| formula | system | theory | remark | result |
|---|---|---|---|---|
| am-SiO₂ with a surface OH concentration of 4.1 per nm² | C atom (in C6H16HfN2; bonded to 3 H and C; one of 2 alike) of the adsorbed product of the step O-H* + O-Hf(NEtMe)3* → (O)2Hf(NEtMe)2* + HNEtMe (earlier: Hf(NEtMe)4 binds at O-H and loses NEtMe as HNEtMe), coverage 0.69 × 10¹⁴ cm⁻² | PBEsol ΔSCF on r2SCAN+rVV10 geometries | not checked against measurements; one small patch, and a learned potential made the glass; the surface is metastable, as it has a lower form; the product may have lower forms | C 1s CLS (ref.: C bonded to 3 H and 1 C in gaseous Hf(NMeEt)4) -0.30 eV |
| pristine Ru(0001) | C atom (in C2H3O; bonded to 3 H and C) of reacted MeCHO (split into C2H3O (on Ru) and H (on Ru)), coverage 0.99 × 10¹⁴ cm⁻² | r2SCAN ΔSCF on r2SCAN+rVV10 geometries | not checked against measurements; other products may be lower | core-level C 1s binding-energy shift (relative to C bonded to 3 H and C in gaseous MeCHO, after adding the adsorbate-free surface's work function) -2.02 eV; initial-state part of the C 1s shift (relative to C bonded to 3 H and C in gaseous MeCHO, after adding the adsorbate-free surface's work function) 0.58 eV; final-state (screening) part of the C 1s shift (relative to C bonded to 3 H and C in gaseous MeCHO, after adding the adsorbate-free surface's work function) -2.60 eV |